Computed values

crystal & space group & method & calculated band gap [eV] \\
\hline
CaGeO8P2 & C2/m, no. 12 & r2SCAN & 5.0 \\
lead platinum oxide (PbPtO4) & Cmmm, no. 65 & HSE06 & 0.0 \\